| Crystal | Space group | Case | Functional | VBM depth below vacuum [eV] |
|---|---|---|---|---|
| barium yttrium gallium oxide Ba₂YGaO₅ | P2₁/c | (100) slab | DFT-r2SCAN | 5.26 |